compound  space group  system  functional  remark  principal ⁷Li hyperfine value (smallest in size) [MHz]  principal ⁷Li hyperfine value (middle in size) [MHz]  principal ⁷Li hyperfine value (largest in size) [MHz]
diamond cubic silicon  -  substitutional Zn atom adjacent to an interstitial Li atom, charge 0, spin 1/2, about C1 symmetry, nucleus: Li with 1 Zn at 2.38 Å and 9 Si at 2.49 to 2.84 Å, part of the defect, 2.68 Å from the atom with the most spin  hybrid DFT (HSE06)  probably depends on the cell's size  -1.53  -2.40  -3.44
monoclinic IGZO  P2/m, No. 10  Al on the Zn site adjacent to Li on the Zn site, Ga and Zn ordered in rows, charge +1, spin 1/2, about C1 symmetry, nucleus: Li with 4 O at 1.92 to 2.04 Å, part of the defect, 2.01 Å from the atom with the most spin  hybrid DFT (HSE06)  -  2.11  -5.30  -6.25
B1 magnesium oxide  -  Li on the Mg site adjacent to an O vacancy defect, charge 0, spin 1/2, about C4v symmetry, nucleus: Li with 5 O at 1.98 to 2.16 Å, part of the defect, 4.46 Å from the atom with the most spin  hybrid DFT (HSE06)  -  4.67  4.67  10.1
wurtzite GaN  P63mc  Mn on Ga's site next to interstitial Li, charge +1, spin 2, about C1 symmetry, nucleus: Li with 3 N at 1.93 to 1.97 Å, 5 Ga at 2.33 to 2.44 Å and 1 Mn at 2.35 Å, part of the defect, 2.35 Å from the atom with the most spin  hybrid DFT (HSE06)  -  -0.90  -1.14  6.06